Within DFT-PBEsol, rhombohedral CuBa₂O₂Cl in R3̄m, rhombohedral (uniaxially strained by +1.5% along [0001]) is found to have a strain energy of 0.704 meV atom⁻¹ and a σ (uniaxial, tension positive) of 0.708 GPa. cubic SnGe in F4̄3m, cubic (+0.8% isotropic strain within the (001) plane) was studied in MACE-MPA-0 (machine-learned potential), where its strain energy equals 0.649 meV atom⁻¹ and its average in-plane normal stress (+ tensile, − compressive) equals 0.452 GPa. tetragonal GaInN₂ in P4̄m2, tetragonal (+1% isotropic strain within the (110) plane) was studied in DFT-PBE, where its strain energy equals 1.393 meV atom⁻¹ and its average in-plane normal stress (+ tensile, − compressive) equals 1.752 GPa. antifluorite Li₂Se ((111)-plane biaxial strain: +2%, cell clamped out of plane) was studied in MS2, where its strain energy equals 4.106 meV atom⁻¹ and its average in-plane normal stress (+ tensile, − compressive) equals 1.749 GPa. zinc-blende ZnSe in F4̄3m, cubic (+2% isotropic strain within the (111) plane) was studied in rSCAN, where its strain energy equals 6.825 meV atom⁻¹ and its average in-plane normal stress (+ tensile, − compressive) equals 2.595 GPa. Within DFT-PBEsol, rock-salt CaS in Fm-3m (+1.6% biaxial strain in the (111) plane, other dimensions held) is found to have a strain energy of 4.537 meV atom⁻¹ and an average in-plane normal stress (+ tensile, − compressive) of 2.188 GPa. layered NbLiO₂ ((0001)-plane biaxial strain: +1.5%, cell clamped out of plane) was studied in PET-MAD-S 1.6 (machine-learned potential), where its strain energy equals 6.053 meV atom⁻¹ and its average in-plane normal stress (+ tensile, − compressive) equals 6.593 GPa. Within PET-OMAD-S (machine-learned potential), rock-salt LaS in Fm-3m (-2% biaxial strain in the (001) plane) is found to have a strain energy of 13.05 meV atom⁻¹ and an average in-plane normal stress (+ tensile, − compressive) of -4.079 GPa. Within rev-vdW-DF2, rhombohedral B₂PSb in R3m, rhombohedral (+2% isotropic strain within the (0001) plane) is found to have a strain energy of 10.93 meV atom⁻¹ and an average in-plane normal stress (+ tensile, − compressive) of 5.565 GPa. Within CHGNet 0.3.0 (machine-learned potential), trigonal Zr₂N₂S in P3̄m1, trigonal (-1.5% isotropic strain within the (0001) plane) is found to have a strain energy of 4.095 meV atom⁻¹ and an average in-plane normal stress (+ tensile, − compressive) of -3.194 GPa. Within PET-OMat-S (machine-learned potential), 3C-SiC in F4̄3m, cubic ((110)-plane biaxial strain: +4.5%, cell clamped out of plane) is found to have a strain energy of 66.25 meV atom⁻¹ and an average in-plane normal stress (+ tensile, − compressive) of 20.39 GPa. Within SevenNet-0 (machine-learned potential), rhombohedral InNaO₂ in R3̄m, rhombohedral (-2.25% strain along [0001], no Poisson relaxation) is found to have a strain energy of 3.050 meV atom⁻¹ and a σ (uniaxial, tension positive) of -3.401 GPa. K2PdBr4 in P4/mmm (+2% uniaxial strain along [001]) was studied in DFT (LDA), where its strain energy equals 0.827 meV atom⁻¹ and its σ (uniaxial, tension positive) equals 0.426 GPa. rhombohedral HfSiC₂ in R3m, rhombohedral (+2% strain along [0001], no Poisson relaxation) was studied in DFT-PBEsol, where its strain energy equals 5.629 meV atom⁻¹ and its σ (uniaxial, tension positive) equals 7.171 GPa. zinc-blende GaSb in F-43m (-0.75% biaxial strain in the (110) plane) was studied in LAK, where its strain energy equals 1.357 meV atom⁻¹ and its average in-plane normal stress (+ tensile, − compressive) equals -1.036 GPa. Within SevenNet-l3i5+D3(BJ) (machine-learned potential), ZnSiN2 in R3m (-4.5% biaxial strain in the (0001) plane, other dimensions held) is found to have a strain energy of 66.08 meV atom⁻¹ and an average in-plane normal stress (+ tensile, − compressive) of -24.20 GPa.